monoclinic NbMo3Co4Si4 (C2) (spin-unpolarized) was studied in r²SCAN, where its density equals 8.25 g/cm³, its cohesive energy equals 5.53 eV/atom and its states at Fermi level equals 0.774 per eV per atom.
Within G0W0@r2SCAN (with r2SCAN's spin-orbit coupling added), orthorhombic Ga3IO8 (Cmmm) is found to have a theoretical least direct gap by G0W0 with spin-orbit coupling of 2.37 eV and a theoretical excess of the least direct gap over the band gap by G0W0 with spin-orbit coupling of 0.00 eV.
SrLa6Al2ThN6 (Amm2) was studied in r²SCAN, where its density equals 6.41 g/cm³, its cohesive energy equals 5.43 eV/atom and its states at Fermi level equals 0.355 per eV per atom.
trigonal Zr4As5 (P-3m1) was studied in r²SCAN, where its volume equals 21.8 Å³ per atom.
Within r2SCAN+U, NiAl2TiO6 (R3) is found to have a density of 4.59 g/cm³.
The (20-21) face of hexagonal Ti2TaC2N (P6_3/mmc) was studied in r²SCAN, where its surface energy equals 2.56 J/m².
rhombohedral Co3PtAl4 (R-3m) was studied in r²SCAN, where its formation energy equals -0.68 eV per atom.
tetragonal AlTiSbO6 (P4_2nm) was studied in r²SCAN, where its formation energy equals -2.64 eV per atom.
Within r²SCAN, cubic BeMoO4 (Pm-3n) is found to have an electronic permittivity by r2SCAN of 2.21.
Within r²SCAN, the (11-1) face of monoclinic LiCaAlN2 (P2_1/c) (remark: may be polar) is found to have a surface energy of 1.33 J/m².
Within r2SCAN+rVV10, the (01-12) face of trigonal CsLa2SbTe2 (P-3m1) is found to have a surface energy of 0.45 J/m².
trigonal Cs4La7Th5Ge10Se14 (P3m1) was studied in r²SCAN, where its formation energy equals -1.48 eV per atom.